monoclinic HfO$_2$($\bar{1}$11) ALD starting surface with 2.3 terminal hydroxyls and 2.3 bridging hydroxyls (OH) per nm², reaction O-W(NtBu)2(NMe2)* + H2O → O-W(NtBu)2(OH)* + HNMe2 (co-reactant's ligand exchange; following O-H* + W(NtBu)2(NMe2)2 → O-W(NtBu)2(NMe2)* + HNMe2; the grafted W is bonded to two O of the surface), 1.31 nm² cell by rev-vdW-DF2//r2SCAN+rVV10 (remark: not checked against measurements) → binding energy before reaction (negative if bound) -1.15 eV, energy of reaction between isolated reactants and isolated products -0.33 eV, energy of the separated products relative to the separated reactants, at the best site found -0.50 eV, energy of the adsorbed products relative to the separated reactants, before desorption -0.91 eV, E$_{des}$ of the gaseous product 0.58 eV
otherwise pristine AlN(11$\bar{2}$0) surface, reaction N2H4(g) + H* → N2H3* + H2(g) (exchange with a surface group; the molecule's H atom bonds to the surface group's H atom, and the rest of the molecule stays on the surface) at a surface Al atom, 1.07 nm² cell by HSE06-D3(BJ)//r2SCAN+rVV10 (remark: not checked against measurements) → initial-state adsorption energy ΔE$_{ads}$ (negative if energetically favourable) -2.42 eV, E(separated products) − E(separated reactants) -1.34 eV, reaction energy ΔE$_r$ before product desorption, referenced to the separated reactants -1.59 eV, desorption energy E$_{des}$ of the gaseous product 0.25 eV
amorphous SiO2 with 1.4 free OH per nm², etch step (*O)3Si(OH) + HF(g) → (*O)3SiF + H2O(g) (HF replacing OH), at the Si that starts bonded to O at 1.62, O at 1.64, O at 1.64 and O at 1.66 Å, whose 1.62 Å bond breaks, 1.45 nm² cell by HSE06-D3(BJ)//r2SCAN+rVV10 (remark: not checked against measurements; one patch of a glass that a learned potential made; one site of one small amorphous model; the surface is metastable, as it has a lower form) → binding energy of the reactant to the surface (negative if bound) -0.58 eV
clean Si(111)-(2×2) with adatoms, reaction Si(SiH3)4(g) → Si(SiH3)3* + SiH3* (dissociative adsorption; Si(SiH3)3 goes to the Si adatom and SiH3 to the Si rest atom) at an adatom and the nearest rest atom (bare Si and bare Si), 1.54 nm² cell by r2SCAN+rVV10 (remark: not checked against measurements) → binding energy before reaction (negative if bound) -0.58 eV, energy change on going from the separated reactants to the product -2.43 eV
Cl-covered Ge(001)-2×1, reaction AsH3(g) + Cl* → AsH2* + HCl(g) (exchange with a surface group; the two bonds swap partners) at a surface Ge atom, 2.56 nm² cell by ωB97M-V//r2SCAN+rVV10 (remark: not checked against measurements) → binding energy before reaction (negative if bound) -0.16 eV, energy of reaction between isolated reactants and isolated products -0.13 eV, energy of the adsorbed products relative to the separated reactants, before desorption -0.25 eV, E$_{des}$ of the gaseous product 0.12 eV
bare monoclinic-phase ZrO$_2$($\bar{1}$11), reaction TiCl4 → TiCl3* + Cl* (dissociative adsorption), 1.33 nm² cell by RPBE//r2SCAN+rVV10 (remark: not checked against measurements) → initial-state adsorption energy ΔE$_{ads}$ (negative if energetically favourable) -0.94 eV, relative energy of the product (non-interacting reactants taken as zero) -0.67 eV, E$_{product}$ − E$_{separated}$ reactants at the lowest-energy site found -0.86 eV
bare α-Al2O3(0001), reaction SiCl4 → SiCl3* + Cl* (dissociative adsorption), 1.37 nm² cell by rev-vdW-DF2//r2SCAN+rVV10 (remark: not checked against measurements) → initial-state adsorption energy ΔE$_{ads}$ (negative if energetically favourable) -0.63 eV, relative energy of the product (non-interacting reactants taken as zero) -1.85 eV, E$_{product}$ − E$_{separated}$ reactants at the lowest-energy site found -2.01 eV
bare GaN(10-10), reaction ZnEt2 → ZnEt* + Et* (dissociative adsorption), 0.99 nm² cell by HSE06-D3(BJ)//r2SCAN+rVV10 (remark: not checked against measurements; crowded by its periodic images) → initial-state adsorption energy ΔE$_{ads}$ (negative if energetically favourable) -1.75 eV
hydrogen-terminated InN(0001) surface, reaction Al(CH3)3(g) + H* → Al(CH3)2* + CH4(g) (exchange with a surface group; the molecule's C atom bonds to the surface group's H atom, and the rest of the molecule stays on the surface) at a surface In atom, H on three top atoms in four, 1.30 nm² cell by rev-vdW-DF2//r2SCAN+rVV10 (remark: not checked against measurements; a carrier lies partly on the slab's underside) → binding energy before reaction (negative if bound) -0.99 eV
β-Si$_3$N$_4$(0001) with NH$_2$ at 6.0 × 10¹⁴ cm⁻² and NH at 6.0 × 10¹⁴ cm⁻², reaction N-H* + SnCl4 → N-SnCl3* + HCl (first ligand exchange), 1.50 nm² cell by HSE06-D3(BJ)//r2SCAN+rVV10 (remark: not checked against measurements) → initial-state adsorption energy ΔE$_{ads}$ (negative if energetically favourable) -1.32 eV, E(separated products) − E(separated reactants) -0.03 eV, reaction energy ΔE$_r$ before product desorption, referenced to the separated reactants -0.15 eV, desorption energy E$_{des}$ of the gaseous product 0.12 eV
unpassivated Cu(100) surface, reaction N2H4 → NH2* + NH2* (dissociative adsorption), 1.01 nm² cell by rev-vdW-DF2//r2SCAN+rVV10 (remark: not checked against measurements) → binding energy before reaction (negative if bound) -0.98 eV, energy change on going from the separated reactants to the product -2.32 eV
clean GaAs(110), reaction Bi(CH3)3(g) → Bi(CH3)2* + CH3* (dissociative adsorption; Bi(CH3)2 goes to the As atom and CH3 to the Ga atom) at two bonded surface atoms (bare Ga and bare As), 1.35 nm² cell by RPBE//r2SCAN+rVV10 (remark: not checked against measurements) → binding energy before reaction (negative if bound) 0.05 eV, energy change on going from the separated reactants to the product -0.39 eV
otherwise H-terminated diamond (111) surface, reaction H2O(g) → OH* + H* (dissociative adsorption) at two neighbouring top atoms (bare C and bare C), 0.88 nm² cell by RPBE//r2SCAN+rVV10 (remark: not checked against measurements; a structure isn't fully relaxed; its electronic state is in doubt) → binding energy before reaction (negative if bound) -0.08 eV, energy change on going from the separated reactants to the product -2.70 eV
clean Si(001) 2×1, reaction SiH2Cl2(g) → SiHCl2* + H* (dissociative adsorption; SiHCl2 goes to the Sb atom and H to the Si atom) at the two atoms of one dimer (bare Si and bare Sb), 2.36 nm² cell by rev-vdW-DF2//r2SCAN+rVV10 (remark: not checked against measurements; a bare dimer is flat rather than buckled in some state) → binding energy before reaction (negative if bound) -0.49 eV, best-site reaction energy, separated reactants to product (best of the sites found) -0.75 eV